Calculated properties

Within r2SCAN+rVV10//rev-vdW-DF2, the NO overlayer on NiSi(010) (mixed Ni/Si termination, b < a < c) (slab area 1.16 × 10⁻¹⁴ cm² per cell) (remark: not checked against measurements; the surface itself rearranges) is found to have an average chemisorption or physisorption energy per adsorbate at 8.7 per nm², negative if bound of -1.97 eV and an average chemisorption or physisorption energy per adsorbate at 10.4 per nm², negative if bound of -1.82 eV.